DFT results

[DFT-r2SCAN] MgO (Fm-3m), N on O's site next to Ti on Mg's site, in its lowest form at each charge (remark: not checked against measurements): relaxation volume in charge state +1 with the Fermi level at the valence band maximum = 2.9 Å3, relaxation volume (charge state +1, electron reservoir at the CBM) = 12.7 Å3, slope of defect formation energy vs. (001) biaxial tensile strain, charge state +1, Fermi level at VBM = -42 meV/%, strain sensitivity of the charged-state formation energy at the VBM, q = +1, uniaxial tensile stress along [110], signed per unit tensile strain = -20 meV/%
[DFT-HSE06] 3C-SiC (F-43m), interstitial Mo, in the lowest form on its migration path (remark: not checked against measurements): relaxation volume in charge state +1 with the Fermi level at the valence band maximum = 17.6 Å3, relaxation volume (charge state +1, electron reservoir at the CBM) = 17.2 Å3
[DFT-HSE06] corundum (alumina), V_Al–C_Al, most stable geometry for each charge state (remark: the spin is unsure; not checked against measurements): relaxation volume of the defect with charge 0 = 5.4 Å3
[DD-r2SCAN] polar orthorhombic hafnium oxide (Pca2_1), Ta_Hf–Al_Hf, most stable geometry for each charge state (remark: not checked against measurements): relaxation volume in charge state -1 with the Fermi level at the valence band maximum = -3.4 Å3, relaxation volume (charge state -1, electron reservoir at the CBM) = -5.2 Å3
[DD-r2SCAN] diamond cubic Si (Fd-3m), As on Si's site next to Se on Si's site, in its lowest form at each charge: relaxation volume in charge state +1 with the Fermi level at the valence band maximum = 8.8 Å3, relaxation volume (charge state +1, electron reservoir at the CBM) = 6.1 Å3, slope of defect formation energy vs. (001) biaxial tensile strain, charge state +1, Fermi level at VBM = -69 meV/%, strain derivative of the defect formation energy for uniaxial stress along [110] (tensile strain positive), charge state +1, EF at the VBM, minimum over defect orientations = -82 meV/%, max ∂E_form/∂ε for [110] uniaxial stress, tension positive, maximum taken over orientations, charge state q = +1, εF = VBM = 18 meV/%
[DFT-r2SCAN] cubic yttrium oxide (Ia-3), V_O–Ca_Y, most stable geometry for each charge state (remark: not checked against measurements): relaxation volume in charge state +1 with the Fermi level at the valence band maximum = 3.4 Å3, relaxation volume (charge state +1, electron reservoir at the CBM) = 7.8 Å3, biaxial strain coefficient of the defect formation energy ((001) plane, tensile positive), lowest value over all orientations, charge state +1, Fermi energy at the valence-band edge = -47 meV/%, max. slope of formation energy vs. (001) biaxial tensile strain across orientational variants of the defect, q = +1, EF = VBM = -16 meV/%, strain derivative of the defect formation energy for uniaxial stress along [110] (tensile strain positive), charge state +1, EF at the VBM, minimum over defect orientations = -29 meV/%, max ∂E_form/∂ε for [110] uniaxial stress, tension positive, maximum taken over orientations, charge state q = +1, εF = VBM = 3 meV/%
[DFT-HSE06] monoclinic ZrO2 (P21/c), Ca on Zr's site next to Cl on O's site, in its lowest form at each charge (remark: not checked against measurements): relaxation volume in charge state -1 with the Fermi level at the valence band maximum = 10.8 Å3, relaxation volume (charge state -1, electron reservoir at the CBM) = 11.4 Å3, slope of defect formation energy vs. (001) biaxial tensile strain, charge state -1, Fermi level at VBM = -424 meV/%, strain sensitivity of the charged-state formation energy at the VBM, q = -1, uniaxial tensile stress along [100], signed per unit tensile strain = -92 meV/%
[DFT-HSE06] cubic diamond (carbon), Mg_C–Ge_C, most stable geometry for each charge state: relaxation volume in charge state +1 with the Fermi level at the valence band maximum = 17.6 Å3, relaxation volume (charge state +1, electron reservoir at the CBM) = 18.4 Å3, biaxial strain coefficient of the defect formation energy ((001) plane, tensile positive), lowest value over all orientations, charge state +1, Fermi energy at the valence-band edge = -968 meV/%, max. slope of formation energy vs. (001) biaxial tensile strain across orientational variants of the defect, q = +1, EF = VBM = -878 meV/%, strain derivative of the defect formation energy for uniaxial stress along [110] (tensile strain positive), charge state +1, EF at the VBM, minimum over defect orientations = -636 meV/%, max ∂E_form/∂ε for [110] uniaxial stress, tension positive, maximum taken over orientations, charge state q = +1, εF = VBM = -271 meV/%
[DFT-PBEsol] cubic boron arsenide (F-43m), point defect Zr_i, in the lowest-lying minimum on its diffusion path (remark: not checked against measurements): relaxation volume of the defect with charge 0 = 27.6 Å3
[DFT-HSE06] ordered Hf0.5Zr0.5O2 (Pc), N_O–La_Zr, chemically ordered alloy, most stable configuration at every charge state (remark: not checked against measurements): relaxation volume of the defect with charge 0 = 12.8 Å3, slope of the defect formation energy versus biaxial strain in the (001) plane (tensile positive) for charge state 0 = -189 meV/%, dE_f/dε (uniaxial stress ∥ [100], tensile ε > 0, q = 0) = -86 meV/%
[DFT-r2SCAN] wurtzite GaN (P63mc), Ca on Ga's site next to interstitial Ga, in its lowest form at each charge (remark: not checked against measurements): relaxation volume of the defect with charge 0 = 29.9 Å3, slope of the defect formation energy versus biaxial strain in the (001) plane (tensile positive) for charge state 0 = -386 meV/%, rate of change of the formation energy with uniaxial-stress tensile strain along [100], q = 0, lowest value over orientations = -183 meV/%, strain sensitivity of the defect formation energy under [100] uniaxial tensile stress, signed maximum over orientations (q = 0) = -80 meV/%
[DFT-HSE06] wurtzite aluminum nitride, Si_Al–Be_Al, most stable geometry for each charge state (remark: not checked against measurements): relaxation volume of the defect with charge 0 = -7.7 Å3, slope of the defect formation energy versus biaxial strain in the (001) plane (tensile positive) for charge state 0 = 156 meV/%, rate of change of the formation energy with uniaxial-stress tensile strain along [100], q = 0, lowest value over orientations = 50 meV/%, strain sensitivity of the defect formation energy under [100] uniaxial tensile stress, signed maximum over orientations (q = 0) = 63 meV/%
[HSEsol] β-Ga2O3 (C2/m), Cl on O's site next to Mg on Ga's site, in its lowest form at each charge (remark: not checked against measurements): relaxation volume of the defect with charge 0 = 11.6 Å3, slope of the defect formation energy versus biaxial strain in the (001) plane (tensile positive) for charge state 0 = -147 meV/%, dE_f/dε (uniaxial stress ∥ [100], tensile ε > 0, q = 0) = -28 meV/%
[DFT-HSE06] quartz (silica) (P3_221), Sn_Si–P_Si, most stable geometry for each charge state (remark: not checked against measurements): relaxation volume of the defect with charge 0 = 16.2 Å3
[DFT-HSE06] rutile SnO2 (P42/mnm), Ni on Sn's site, in its lowest form at each charge (remark: the spin is unsure; not checked against measurements): relaxation volume in charge state -1 with the Fermi level at the valence band maximum = -4.4 Å3, relaxation volume (charge state -1, electron reservoir at the CBM) = -13.2 Å3
[DD-r2SCAN] diamond-cubic germanium (Fd-3m), S_Ge–C_Ge, most stable geometry for each charge state: relaxation volume in charge state +1 with the Fermi level at the valence band maximum = -16.1 Å3, relaxation volume (charge state +1, electron reservoir at the CBM) = -8.4 Å3, slope of defect formation energy vs. (001) biaxial tensile strain, charge state +1, Fermi level at VBM = 97 meV/%, strain derivative of the defect formation energy for uniaxial stress along [110] (tensile strain positive), charge state +1, EF at the VBM, minimum over defect orientations = -16 meV/%, max ∂E_form/∂ε for [110] uniaxial stress, tension positive, maximum taken over orientations, charge state q = +1, εF = VBM = 110 meV/%